DFT results

r²SCAN run on BeCoAlO4 [P4122], (110) surface, no spin finished: γ_surf = 1.95 J/m²
r²SCAN run on Cu24Al7Sb(301) surface [#44] finished: γ_surf = 1.41 J/m²